Simulation summary

1. InGaZnO$_4$ (amorphous), Zn atom (neighbours O at 1.98, 2.03, 2.04 and 2.14 Å; H at 1.71 Å; nearest metal Ga at 2.84 Å; 1.71 Å from the defect) at interstitial H (charge -1; as H on metal; nearest metals Zn at 1.7 Å, Ga at 1.8 Å, Zn at 2.7 Å, Ga at 2.9 Å and Zn at 3.0 Å): DFT-r2SCAN (remark: such values missed their lab check; a learned potential made the glass; usually not the lowest form at this charge) C_Q(⁶⁷Zn) -13.9 MHz, asymmetry η$_Q$ of the quadrupole coupling tensor 0.80